First-principles data

Crystal & System & Theory & Remark & Result \\
\hline
initially bare hexagonal La2O3(0001), after replacing 0.8 O per nm² by 2 Cl each & reaction O(surface) + Cl2(g) → 2 Cl(surface) + 1/2 O2(g), 1.20 nm² cell & RPBE//r2SCAN+rVV10 & not checked against measurements & cumulative average reaction energy up to this coverage, starting from zero -1.21 eV \\
Ni segregant at the Al-terminated Ir(111)/α-Al2O3(0001) coincidence interface & 1 solute per 0.77 nm², 3:1 surface unit cell match, twist angle 30°, Al2O3 strain -1.1% and -1.1% & RPBE & the same calculation in r2SCAN missed its lab check; an idealized interface, with no sites tried inside the Al2O3; the cell's two interfaces act on each other across the thin layer & Rice-Wang ΔW_sep per solute, solute retained on the cleaved Ir surface (< 0 embrittling) 0.08 eV \\